First-principles data

When the band of the O-H stretch of hydrogen-bonded OH bonded to Si (one mode per cell) at the reacting site before the step O-MoCl3(OH)* + H2O → O-MoCl2(OH)2* + HCl (earlier: MoCl5 binds at O-H and loses Cl as HCl, then H2O replaces the grafted group's Cl with OH, releasing HCl) on (101) surface of α-cristobalite SiO₂ with 4.9 Q³ silanols/nm² (simulation cell of 1.6 nm²) is calculated with rev-vdW-DF2, the mean length of the stretching bonds is 0.982 Å.